DFT results

Within WC, CSi2 (I41/amd) (remark: doubtful: it includes the strain energy of another functional's geometry) is found to have a formation energy of 0.19 eV/atom. chalcopyrite magnesium silicon diphosphide (I-42d) was studied in WC, where its formation energy equals -0.43 eV/atom. Within PET-MAD-S 1.6 (machine-learned potential), ordered Ga0.6Al0.4P0.8As0.2 (R3m) is found to have a formation energy of -0.58 eV/atom. ordered Zn0.25Hg0.75S0.25Se0.5Te0.25 (Pmm2) was studied in HSE06, where its formation energy equals -0.40 eV/atom.